[r2SCAN+rVV10] Sn2Au3Yb2 [R-3m, No. 166]: energy of formation = -0.76 eV/atom
[r2SCAN+D4] Y4TeS2 [R-3m, No. 166]: energy of formation = -1.75 eV/atom
[DFT (r2SCAN)] Al2Mn3Th [Cmmm, No. 65]: energy of formation = -0.29 eV/atom
[DFT (r2SCAN)] CoRu3In [Cm]: energy of formation = 0.23 eV/atom
[DFT (r2SCAN)] DyCsSe2 [R-3m, No. 166]: energy of formation = -2.02 eV/atom
[DFT (r2SCAN)] RhIn24Si23O72 [C2, No. 5]: energy of formation = -2.31 eV/atom
[r2SCAN+U+rVV10] Ni3Na2O5 [C2/m, No. 12]: energy of formation = -1.29 eV/atom
[r2SCAN+rVV10] AlCu2Se3 [Cc, No. 9]: energy of formation = -0.56 eV/atom
[DFT (r2SCAN)] BeCu2GeSe4 [I-42m, No. 121]: energy of formation = -0.43 eV/atom
[r2SCAN+rVV10] Ni3Cu2Se8 [R-3m, No. 166]: energy of formation = -0.20 eV/atom
[DFT (r2SCAN)] Ag2Sr9Na3 [P-3m1, No. 164]: energy of formation = -0.03 eV/atom
[DFT (r2SCAN)] Mo2Nb2Ta [Cmcm, No. 63]: energy of formation = -0.13 eV/atom
[r2SCAN+rVV10] MoPd7Se16 [R-3, No. 148]: energy of formation = -0.31 eV/atom
[DFT (r2SCAN)] powellite (calcium molybdate): energy of formation = -2.75 eV/atom; vs measured: formation enthalpy -1541.4 kJ/mol (single crystal, 298 K)
[r2SCAN+rVV10] Ni8Co [I4/mmm, No. 139]: energy of formation = -0.01 eV/atom
[DFT (r2SCAN)] Sn7Au12Rb2 [P-6, No. 174]: energy of formation = -0.15 eV/atom